| crystal | space group | case | functional | result |
|---|---|---|---|---|
| Ni2C | I4/mcm | - | PET-OMat-S (machine-learned potential) | frequency of the lowest Γ-point optical mode (negative values denote imaginary frequencies) -116.1 cm^-1 |
| intermetallic TaPd2 | Immm | -0.75% [001] uniaxial strain | r2SCAN | frequency of the lowest Γ-point optical mode (negative values denote imaginary frequencies) 118.1 cm^-1 |
| intermetallic Mg3Pt2PdGa3 | P-62m | - | PET-MAD-S 1.6 (machine-learned potential) | frequency of the lowest Γ-point optical mode (negative values denote imaginary frequencies) 53.83 cm^-1 |
| Mo2S3Se | Pm | - | rVV10 | frequency of the lowest Γ-point optical mode (negative values denote imaginary frequencies) 121.4 cm^-1 |
| Al3CuNiPtZr3 | P-6 | - | PBEsol | frequency of the lowest Γ-point optical mode (negative values denote imaginary frequencies) 111.5 cm^-1; basal-plane ρe-ph at 300 K 106.2 micro-ohm cm; phonon-limited resistivity along the c axis at 300 K 30.23 micro-ohm cm; electron-phonon coupling constant λ 0.363; electron mean free path at 300 K 4.893 nm |
| BrHTeZr | R3m | - | HSE06+D3 | frequency of the lowest Γ-point optical mode (negative values denote imaginary frequencies) 108.8 cm^-1 |
| ordered Zn2Si0.5Ge0.5O4 | F-43m | - | rigid-ion Morse (force field) | frequency of the lowest Γ-point optical mode (negative values denote imaginary frequencies) 143.1 cm^-1 |
| intermetallic Hf6NiAl2 | P-62m | - | PET-OMat-S (machine-learned potential) | frequency of the lowest Γ-point optical mode (negative values denote imaginary frequencies) 83.19 cm^-1 |
| Ga2TeSe | R-3m | - | HSE06 | frequency of the lowest Γ-point optical mode (negative values denote imaginary frequencies) 69.02 cm^-1 |
| MnTiF6 (manganese hexafluorotitanate) | R-3 | - | r2SCAN | frequency of the lowest Γ-point optical mode (negative values denote imaginary frequencies) 92.12 cm^-1 |
| ordered SnS0.8Se0.2 | R-3m | - | r2SCAN | frequency of the lowest Γ-point optical mode (negative values denote imaginary frequencies) -71.47 cm^-1 |
| antimonselite (antimony triselenide) | - | - | HSE06+D3 | frequency of the lowest Γ-point optical mode (negative values denote imaginary frequencies) 15.09 cm^-1 |
| Ba3SrO4 | Cmmm | - | PBEsol | frequency of the lowest Γ-point optical mode (negative values denote imaginary frequencies) 47.84 cm^-1; direction-averaged optical dielectric constant 4.206; polarization-averaged long-wavelength refractive index 2.051 |
| Sc2FeRuIn2 | Amm2 | +3.6% uniaxial strain along [100] | r2SCAN | frequency of the lowest Γ-point optical mode (negative values denote imaginary frequencies) 105.6 cm^-1 |
| Cu2CdGeSe4 | I-4 | on the lattice of Cu2ZnGeSe4 | LDA | frequency of the lowest Γ-point optical mode (negative values denote imaginary frequencies) 43.44 cm^-1 |
| ordered Zn0.5Hg0.5SiO3 | R3 | - | PBEsol | frequency of the lowest Γ-point optical mode (negative values denote imaginary frequencies) 78.62 cm^-1; direction-averaged optical dielectric constant 4.699; polarization-averaged long-wavelength refractive index 2.168 |